Ag1 Au3 Ca8 (P422) / r2SCAN+SOC (remark: doubtful) / density of states within about 0.4 eV of the Fermi level: 0.697 states/eV per atom
SrPdSb (Cmcm) / AM05 (remark: doubtful) / density of states within about 0.4 eV of the Fermi level: 0.668 states/eV per atom
Nb1 S8 Ta2 V1 (Pmm2) / r2SCAN+D3(BJ) / density of states within about 0.4 eV of the Fermi level: 0.316 states/eV per atom / largest spin moment on one atom: 1.360 μB
Au5 Rh3 Ti4 (C2/m) / HSE06 / density of states within about 0.4 eV of the Fermi level: 0.633 states/eV per atom / highest zone-centre vibration of the computed cell: 264.3 cm⁻¹ / energy of mixing from TiRh2 and TiAu2 in the Cmmm structure: 43.67 meV/atom
D0c Pt3Al / LAK / density of states within about 0.4 eV of the Fermi level: 0.522 states/eV per atom
Ge1 Ta1 (Fdd2) / r2SCAN+SOC / density of states within about 0.4 eV of the Fermi level: 0.749 states/eV per atom
WNb2C2Si (P63/mmc) / r2SCAN / density of states within about 0.4 eV of the Fermi level: 0.530 states/eV per atom
Al3 Rh1 Ta2 (P6_3/mmc) / r2SCAN+rVV10 / density of states within about 0.4 eV of the Fermi level: 0.530 states/eV per atom
SrLaAu2Sn2 (C2/m) / PBEsol / density of states within about 0.4 eV of the Fermi level: 0.496 states/eV per atom / highest zone-centre vibration of the computed cell: 173.0 cm⁻¹
Al3 Cu2 (P-3m1) / SCAN / density of states within about 0.4 eV of the Fermi level: 0.238 states/eV per atom
Bi3 Ga3 In2 Sb2 (C2) / r2SCAN+SOC / density of states within about 0.4 eV of the Fermi level: 0.072 states/eV per atom
In5GaS8 (I-4), -1% uniaxial strain along [110] / PBEsol / density of states within about 0.4 eV of the Fermi level: 0.246 states/eV per atom / energy relative to the unstrained cell: 0.444 meV/atom / uniaxial stress, positive in tension: -0.636 GPa
ordered Zr0.5Ti1.5N (Imma) / r2SCAN+D3(BJ) / density of states within about 0.4 eV of the Fermi level: 0.480 states/eV per atom
Co9 Ta2 Ti1 (P-3m1), (0001) in-plane biaxial strain of -3% / WC / density of states within about 0.4 eV of the Fermi level: 1.124 states/eV per atom
Ge1 Pd1 Ti1 (P-62m) / HSE06 / density of states within about 0.4 eV of the Fermi level: 0.346 states/eV per atom
B8 Lu3 Sc1 (P6/mmm) / r2SCAN+SOC / density of states within about 0.4 eV of the Fermi level: 0.263 states/eV per atom / energy of mixing from ScB2 and LuB2 in the P6/mmm structure: 5.422 meV/atom